## free-standing HfO2 slab (parent phase: polar orthorhombic Pca21, orientation: (011), cation layers: 3), polar c axis, bare surfaces, positive and negative faces defined by the polarization before relaxation
r2SCAN+rVV10 results
remark: not checked against measurements; the film left that phase as it relaxed, and what it became depends on the search
cation interlayer distance d_1,2, counted from the positive polar face: 1.767 angstrom
cation interlayer distance d_2,3, counted from the positive polar face: 1.559 angstrom

## free-standing ZrO2 slab (parent phase: polar orthorhombic Pca21, orientation: (010), cation layers: 6), polar axis along c, 1 O per surface replaced by 2 F each, per 27 Å² cell
r2SCAN+rVV10 results
remark: not checked against measurements
vertical distance from cation layer 1 to cation layer 2, counted from the surface and averaged over the upper and lower faces: 2.342 angstrom
vertical distance from cation layer 2 to cation layer 3, counted from the surface and averaged over the upper and lower faces: 2.708 angstrom
vertical distance from cation layer 3 to cation layer 4, counted from the surface and averaged over the upper and lower faces: 2.342 angstrom

## a free-standing (100) film of 6 cation layers cut from antipolar orthorhombic (Pbca) Hf0.5Zr0.5O2, indexed on a 10.0 × 5.2 × 5.1 Å cell, Hf and Zr in alternate planes, at +3% biaxial strain, bare
r2SCAN+rVV10 results
remark: not checked against measurements
vertical distance from cation layer 1 to cation layer 2, counted from the surface and averaged over the upper and lower faces: 2.177 angstrom
vertical distance from cation layer 2 to cation layer 3, counted from the surface and averaged over the upper and lower faces: 2.659 angstrom
vertical distance from cation layer 3 to cation layer 4, counted from the surface and averaged over the upper and lower faces: 2.221 angstrom

## free-standing rutile (P42/mnm) TiO2(101) slab with 6 cation layers, 2×1 supercell, 5 H2O adsorbed on each surface per 50 Å² cell
r2SCAN+rVV10 results
remark: not checked against measurements; some molecules are loosely bound and turn easily; sensitive to the arrangement of H
cation interlayer distance d_1,2, counted from the higher-vacuum-level face: 2.468 angstrom
cation interlayer distance d_2,3, counted from the higher-vacuum-level face: 2.497 angstrom
cation interlayer distance d_3,4, counted from the higher-vacuum-level face: 2.464 angstrom
cation interlayer distance d_4,5, counted from the higher-vacuum-level face: 2.516 angstrom
cation interlayer distance d_5,6, counted from the higher-vacuum-level face: 2.433 angstrom